DFT results

formula & space group & method & remark & E$_f$ [eV atom⁻¹] \\
\hline
Sr$_2$AlNbO$_6$ & I4/m & DFT-LDA & doubtful: it includes the strain energy of another functional's geometry & -3.42 \\
ScTiZn & P4/nmm & hybrid DFT (HSE06) & - & -0.21 \\